First-principles data

Ba₃Lu₂YInO₉ [R3, rhombohedral], temperature: 300; HSE06 hybrid DFT; lattice thermal conductivity along the c axis at 300 K (BTE, HSE06) 1.90 W/(m·K)
Lu2MoO6 [P2/c], temperature: 300; HSE06 hybrid DFT; lattice thermal conductivity along the c axis at 300 K (BTE, HSE06) 3.49 W/(m·K)